DFT results

Within DFT-PBEsol, CaAl₂La (Fm3̄m, cubic) (remark: doubtful: two programs disagree under PBEsol) is found to have an e-ph coupling constant of 0.733.

Within DFT-PBEsol, LiTiZnGa (Pmmm) (on the lattice of MgTiZnGa) is found to have an e-ph coupling constant of 0.326 and an electron mean free path at 300 K of 5.913 nm.